DFT results

orthorhombic ZrTi4N5(0 0 1) slab (Immm), 15.1 Å film by r²SCAN (remark: doubtful: it includes the strain energy of another functional's geometry) => surface energy 2.87 J/m²
orthorhombic InB2Sb3(1 0 0) slab (Imm2), 7.9 Å film by GGA-PBE => calculated VBM–CBM gap 0.25 eV
orthorhombic Sn3MgO4 (Amm2), 2D sheet, 1 layer by PBE+D3(BJ) => average nearest-neighbor distance 2.111 Å, out-of-plane distance between the outermost atoms 2.407 Å, unit-cell edge length a 3.892 Å, unit-cell edge length b 7.643 Å
orthorhombic CsCNO (Pnma) by HSE06@PBE => calculated VBM–CBM gap 5.88 eV